First-principles data

| Formula | Symmetry | System | Method | Computed band gap [eV] |
|---|---|---|---|---|
| As1 B1 O4 | #82 | constrained to the BPO₄ lattice | HSE06@PBE | 6.6 |